{"formula": "dissociation of adsorbed SiHCl3 into adsorbed SiHCl2 and adsorbed Cl on the Si-terminated (011) surface of PtSi (b < a < c setting) precovered with 5.1 F per nm²", "case": "surface cell area 1.58 nm²", "xc": "rev-vdW-DF2", "length of the breaking Si-Cl bond in the transition state [Å]": 2.33, "ν_imag of the transition state (magnitude, slab frozen) [1/cm]": 134, "total net Bader charge of the adsorbed species in the TS geometry [e]": -0.09, "zero-point energy contribution to the forward activation barrier [eV]": -0.02}